TiSn₂S₃Se₃ in R3 | r2SCAN+D3(BJ) | lowest optical phonon at the zone centre (negative if imaginary): 61.52 cm⁻¹
platinum titanium niobium sulfide (PtTiNb₂S₈) in P3m1, biaxially strained by -1.2% in the (0001) plane | r2SCAN+D3(BJ) (remark: without LO-TO splitting) | highest zone-center phonon: 411 cm⁻¹
NiAsTe in Pmn2₁ | LDA | elastic Debye temperature: 311.5 K
hafnium sulfide (HfS₂) in I4/m | r2SCAN | volume: 26.3 Å³ per atom
rubidium lithium mercury fluoride (RbLiHgF₆) in P312, at the lattice parameters of KLiHgF₆ | LDA | density of states within about 0.2 eV of the Fermi level: 1.000 states/eV per atom
intermetallic Rh₂PtCu₂Al₃ in Cmm2 | PBEsol | density of states within about 0.2 eV of the Fermi level: 0.367 states/eV per atom | shear modulus (Hill average): 58.64 GPa | Young's modulus (Hill average): 159.2 GPa | Poisson's ratio (Hill average): 0.358 | longitudinal speed of sound in a polycrystal: 5.284 km/s | transverse speed of sound in a polycrystal: 2.487 km/s
Ba₄SrAu₂S₄O₄ in Immm | r2SCAN | mean distance from S to its nearest neighbour: 2.347 Å
FeCoNiZnN in Pmmm | PBEsol | density of states within about 0.4 eV of the Fermi level: 0.984 states/eV per atom | spin polarisation near the Fermi level: -33.72 % | highest zone-centre vibration of the computed cell: 722.3 cm⁻¹ | largest spin moment on one atom: 1.682 μB
barium copper cadmium arsenide (Ba₃Cu₂Cd₂As₄) in P-3m1 | HSE06 | elastic constant C13: 27.30 GPa | elastic constant C33: 85.96 GPa | elastic constant C44: 31.48 GPa | Poisson's ratio (Hill average): 0.230 | longitudinal speed of sound in a polycrystal: 3.982 km/s | transverse speed of sound in a polycrystal: 2.359 km/s
PbTl₂Se₂O₈ in R-3m | LDA | formation energy: -1.13 eV per atom
SrCaI4 in P2/m | rVV10 (remark: without LO-TO splitting) | highest zone-center phonon: 187 cm⁻¹
magnesium tantalum niobium nitride (Mg₄TaNbN₆) in C2 | HISS | volume: 12.1 Å³ per atom
intermetallic CaLaRu₂Sn₂ in P4mm | optB88-vdW | density of states within about 0.4 eV of the Fermi level: 0.606 states/eV per atom
Ba3MgO in Pm-3m | AM05 | lowest optical phonon at the zone centre (negative if imaginary): 51.28 cm⁻¹
Cd₄Zn₄S₇Se in P3m1 | LDA | calculated band gap: 0.65 eV
KHBr₂ in C2/c | LDA | hole mass (harmonic mean over directions): 1.293 m_e